Computed values

Ta at the Σ17(410)[001] STGB in fcc Cu, solute on the Cu site 2.7 Å away from the interface plane, boundary area of 0.79 nm² per solute atom by r2SCAN (remark: this method missed its lab check) → segregation energy from a substitutional site in bulk Cu (negative if bound) -0.28 eV